DFT results

With rev-vdW-DF2, we obtain for the CH3NC(CH3)NCH + O → CH3NC(CH3)NC + OH reaction with all species adsorbed on Ru(10-15) (remark: not checked against measurements) a reaction energy (each species adsorbed separately) of -0.07 eV.
With HSE06-D3(BJ)//r2SCAN+rVV10, we obtain for the reaction AsH3 → AsH2* + H* (with the H going to the surface's O, opening one of the surface's Si-O bonds) on methylated a-SiO2 representing SiOCH, with surface densities of 2.8 nm⁻² for Si-CH3 and 1.4 nm⁻² for OH (A = 1.45 nm² per cell) (remark: not checked against measurements; one patch of a glass that a learned potential made; the slab may have a lower form) a reaction energy (from the separated reactants to the adsorbed products) of 1.20 eV.
Calculations on the reaction CH2N(CH2)NH2* → CH2NCH2* + NH2* on Cu(111) with r2SCAN+rVV10//rev-vdW-DF2 (remark: not checked against measurements) yield a reaction energy (each species adsorbed separately) of -1.02 eV.
Calculations on the reaction OH* + AcOH → OAc* + H2O (AcOH = acetic acid) on amorphous Al2O3 with 7.2 OH/nm² (A = 1.11 nm² per cell) with optB88-vdW//r2SCAN+rVV10 (remark: not checked against measurements; one patch of a glass that a learned potential made; other bonds change too; the slab has a lower form) yield a reaction energy (from the separated reactants to the separated products) of -0.62 eV and a desorption energy of the gaseous product of 0.35 eV.
With optB88-vdW//rev-vdW-DF2, we obtain for the Mo(321) surface reaction H* + AlCl* → HCl* + Al* (remark: this method puts whole depositions too far uphill) a reaction energy (each species adsorbed separately) of 2.33 eV.
Calculations on the reaction SiCH3* → CH3* + Si* on Si-terminated tetragonal WSi2(112) with r2SCAN+rVV10//rev-vdW-DF2 (remark: not checked against measurements) yield a reaction energy (each species adsorbed separately) of -0.38 eV.
Calculations on the conversion of one adsorbed N2H4 to 2 adsorbed NH2 species on the rhodium (111) surface precovered by NH at an areal density of 7.9 per nm² (in-plane cell area 1.01 nm²) with rev-vdW-DF2 (remark: not checked against measurements; the layer rearranges into a higher form than its reference, and a lower one may exist) yield a reaction energy (each species adsorbed separately) of -0.29 eV.
Calculations on the reaction [C5H8O2]H* + RuO4 → [C5H8O2]ORuO2(OH)* at a full inhibitor layer of pivalic acid (bound by tBuCOOH + NH2* → C5H9O2* + NH3; 3.4 per nm²), less one molecule per cell, on NH2/NH-terminated amorphous Si3N4 (4.3 NH2/nm², 4.3 NH/nm²) (A = 1.16 nm² per cell) with optB88-vdW//r2SCAN+rVV10 (remark: not checked against measurements; its edge-sharing tetrahedra may be unusually reactive; one patch of a glass that a learned potential made; the slab has a lower form) yield a reaction energy (from the separated reactants to the adsorbed products) of -1.16 eV.